r²SCAN on HSE06 geometries predicts that the Zr_Hf–Y_Hf center in ferroelectric orthorhombic hafnium(IV) oxide (charge +1, spin 1, about C1 symmetry, nucleus: Hf with 7 O at 2.02 to 2.18 Å, 2.18 Å from the atom with the most spin) (remark: the electron may be partly the host's own) has a spin density integrated over the atom's Voronoi cell of -0.021 electrons.